Simulation summary

At the DFT-HSE06 level, CdZn3TeSSe2 in Amm2, orthorhombic shows a theoretical energy band gap of 1.0 eV.
At the DFT-HSE06 level, LiK2BiCl6 in R3 shows a theoretical lowest direct bandgap of 4.948 eV.
At the MACE-MPA-0 (machine-learned potential) level, Mn2AlSi2 in P-3m1, trigonal (remark: not the ground state) shows a shear modulus (VRH average) of 51.58 GPa, an E_Hill of 136.6 GPa, an elastic stiffness constant C11 of 217.7 GPa, an elastic stiffness constant C12 of 109.8 GPa, an elastic stiffness constant C13 of 50.69 GPa and an elastic stiffness constant C33 of 311.4 GPa.
According to DFT-PBEsol, Au2Ga2SeS3 in Cm, monoclinic has a polycrystalline longitudinal sound velocity of 2.743 km s⁻¹, a polycrystalline transverse sound velocity of 1.301 km s⁻¹ and a ΘD (elastic) of 151.6 K.